1. TiN (P63/mmc), fixed MoN cell: PBEsol density of states within about 0.2 eV of the Fermi level 0.517 states/eV per atom
2. Pb2ZrTiO6 (P4mm): GW (G0W0 from PBE) calculated smallest direct gap 3.565 eV
3. InGaNSb (Pmm2): PBEsol density of states within about 0.2 eV of the Fermi level 0.290 states/eV per atom, mean Fermi velocity 7.407 10⁵ m/s
4. VSeS (P-6m2), fixed WSeS cell: r²SCAN density of states within about 0.4 eV of the Fermi level 0.198 states/eV per atom, spin polarisation near the Fermi level -13.56 %, largest spin moment on one atom 0.977 μB
5. ordered Si0.5Ge0.5 (Imm2), (010) plane strained biaxially by +0.5%: r²SCAN hole mass (harmonic mean over directions) 0.155 m_e
6. Hf2ZrS6 (C2/m): LDA hole mass (harmonic mean over directions) 0.606 m_e
7. Ge2SiN4 (Pm), under uniaxial strain of +2% in the [010] direction: mBJ calculated smallest direct gap 4.242 eV
8. CdZnTe2 (P3m1): PBEsol lowest optical phonon at the zone centre (negative if imaginary) 32.53 cm⁻¹